DFT results

* NiAuSn8Sb10 (space group Cmmm): DFT-r2SCAN (remark: doubtful: the cell and its end members may not have kept one structure) energy of mixing from AuSn4Sb5 and NiSn4Sb5 in the I4/mmm structure 2.343 meV/atom